Computed values

tetragonal (P42/nmc) Hf0.5Zr0.5O2 with Ca on 6.25% of the cation sites and compensating vacancies on 3.12% of the O sites, clamped to the polar phase's (111) plane at 0% biaxial strain, in its own lowest orientation, one quasi-random Hf15Zr15Ca2O62 cell by DFT-LDA (remark: the same calculation in r2SCAN+rVV10 missed its lab check; the tetragonal cell is distorted, and is tetragonal only on average) → energy relative to the polar Pca21 film -24.7 meV per formula unit
wurtzite GaN (space group P63mc), F on N's site next to Fe on Ga's site, charge +2, spin 5/2, about Cs symmetry, nucleus: Ga with 4 N at 1.94 to 1.95 Å, 3.23 Å from the atom with the most spin by r2SCAN on HSE06 geometries (remark: the isotropic part lacks core polarization; in a test radical the isotropic part was over 25% off the all-electron value) → isotropic ⁶⁹Ga hyperfine coupling a 8.11 MHz, axial ⁶⁹Ga hyperfine coupling b (A∥ = a + 2b) 1.72 MHz
cyclo[CCCH<sub>2</sub>CHCCCHCH]_ad → CCH<sub>2</sub>CHCCCHCHC_ad on the (100) surface of Ir by RPBE//rev-vdW-DF2 → activation barrier from the adsorbed reactant 1.22 eV
bare Ru(0001), band of the symmetric Ru-C stretch of CH3 bonded to two Ru (one mode per cell) at the reacting site after the step AlMe3 → AlMe2* + Me*, 1.0 nm² cell by r2SCAN+rVV10 (remark: such values missed their lab check in r2SCAN+rVV10; the product may have lower forms) → harmonic wavenumber 437 cm-1, harmonic wavenumber with D in place of H 412 cm-1
amorphous gallium zinc oxide with an atomic Ga:Zn ratio of 2:1, Zn atom (bonded to 4 O at 1.91 to 2.06 Å), pristine, quenched model 8 by r2SCAN meta-GGA (remark: such values missed their lab check; a learned potential made the glass) → quadrupole coupling C_Q of ⁶⁷Zn 36.5 MHz, field-gradient asymmetry η 0.09
isolated Al adatom at the B-type step (triangular microfacet) on Au(111) by transition-state theory on PBEsol with r2SCAN+rVV10's prefactor (remark: the same calculation in r2SCAN+rVV10 missed its lab check on barriers; the adatom is metastable, as it's lower once it enters or rearranges the surface) → rate per path of hopping along the step's foot (25 °C) 8.6e+08 s⁻¹, rate per path of hopping along the step's foot (100 °C) 4.6e+09 s⁻¹, rate per path of hopping along the step's foot (250 °C) 3.1e+10 s⁻¹, rate per path of hopping along the step's foot (400 °C) 9e+10 s⁻¹
vacancy-compensated Gd-doped Pca2₁ HfO<sub>2</sub>, Gd on 6.25% of cation sites and vacancies on 1.56% of O sites, film orientation (001), biaxial strain +2%, one Hf<sub>30</sub>Gd<sub>2</sub>O<sub>63</sub> SQS, switching path: uniform, via Pbcm, oxygen through the cation planes by DFT-LDA (remark: not checked against measurements) → switching barrier 155.0 meV per formula unit, energy of the reversed state relative to the start, with the dopants left in place 4.0 meV per formula unit, spontaneous polarization (half the charge switched along c) 67.6 μC/cm²
pristine Mo(110), O atom (bonded to W, and to 3 Mo of the surface) of intact adsorbed WOCl4, adsorption density 0.89 nm⁻² by RPBE ΔSCF on r2SCAN+rVV10 geometries (remark: its lab check passed, but had no case like this; partly dissociated, with a bond stretched by over 18%; at best metastable, as a reacted form is lower) → core-level O 1s binding energy (from the Fermi level, calibrated to one measured line) 530.88 eV
amorphous gallium zinc oxide with an atomic Ga:Zn ratio of 5:1, Ga atom (neighbours O at 1.83, 1.84, 1.84 and 1.92 Å; nearest metal Ga at 2.81 Å; 3.63 Å from the defect) at interstitial H (charge +1; as a hydroxyl; nearest metals Ga at 2.3 Å, Ga at 2.4 Å, Ga at 2.7 Å, Ga at 2.9 Å and Ga at 3.0 Å) by LAK on r2SCAN geometries (remark: such values missed their lab check; a learned potential made the glass) → quadrupole coupling C_Q of ⁷¹Ga 21.6 MHz, field-gradient asymmetry η 0.10
the aqueous conversion of [AsO2(H3SiO4)2]⁻ (tetrahedral, singlet, ligand bound by 2 O, protonated at O ×6) to [AsO(H3SiO4)2(OH)2]⁻ (trigonal bipyramidal, singlet, ligand bound by 2 O, protonated at O ×6), balanced by liquid water; ligand, in any protonation state: silicate by LC-ωPBE-D3(BJ)/SMD//B3LYP-D4 with no outer waters (remark: not checked against measurements) → standard Gibbs energy change at 25 °C 28.2 kJ/mol
isolated slab with 8 metal-atom layers built from bulk ferroelectric Pca21 ZrO<sub>2</sub> in the (011) orientation, polar c axis, 1 O²⁻ moved from the negative face to the positive face per 1×2 surface supercell of 76 Å² by LDA on r2SCAN+rVV10 geometries (remark: not checked against measurements; the bare film is only metastable) → energy change from the bare film (per pair of charges put on the faces, negative if favorable) -1.091 eV
amorphous In<sub>2</sub>O<sub>3</sub>, O atom (bonded to 4 In; 2.99 Å from the defect) at an O vacancy (charge +2; the missing O was bonded to 4 In; nearest metals In at 2.1 Å, In at 2.3 Å, In at 2.6 Å, In at 2.7 Å and In at 3.3 Å) by r2SCAN meta-GGA (remark: such values missed their lab check; a learned potential made the glass) → quadrupole coupling C_Q of ¹⁷O -2.60 MHz, field-gradient asymmetry η 0.31
gaseous AgCl(CO), name: carbonylchlorosilver by binary-encounter-Bethe (BEB) theory on G0W0 levels//ωB97X-D3(BJ) (remark: not checked against measurements) → electron-impact ionization rate coefficient (Maxwellian electrons, kT = 2 eV) 3.7e-16 m³/s, electron-impact ionization rate coefficient (Maxwellian electrons, kT = 3 eV) 2.8e-15 m³/s, electron-impact ionization rate coefficient (Maxwellian electrons, kT = 5 eV) 1.7e-14 m³/s, electron-impact ionization rate coefficient (Maxwellian electrons, kT = 10 eV) 8.5e-14 m³/s
In_5 adsorbed on pristine β-Mo<sub>2</sub>N(001), lowest-energy isomer identified, without surface reaction by DFT (PBEsol) (remark: the same calculation in r2SCAN+rVV10 missed its lab check) → binding energy per atom against isolated adatoms (positive if bound) 0.10 eV, energy to detach one atom as an isolated adatom 0.13 eV, binding energy per atom against free atoms (positive if bound) 3.31 eV, energy to split into adsorbed clusters of 3 and 2 atoms 0.44 eV
hexagonal La2O3 (space group P-3m1), Be on La's site by r2SCAN meta-GGA → unpaired electrons (charge +2) 1, unpaired electrons (charge +1) 0.0, unpaired electrons (charge -1) 0.0, local moment on the Be atom (charge +2, in its PAW sphere) 0.00 μB
amorphous indium zinc oxide with an atomic In:Zn ratio of 1:2, Zn atom (bonded to 4 O; to 5 O without the defect; 3.54 Å from the defect) at an O vacancy holding one H (charge +1; as H on metal; the missing O was bonded to 1 In and 3 Zn; nearest metals Zn at 1.9 Å, Zn at 2.0 Å, In at 2.3 Å, Zn at 2.6 Å and Zn at 3.4 Å) by LAK on r2SCAN geometries (remark: such values missed their lab check; a learned potential made the glass) → quadrupole coupling C_Q of ⁶⁷Zn -23.9 MHz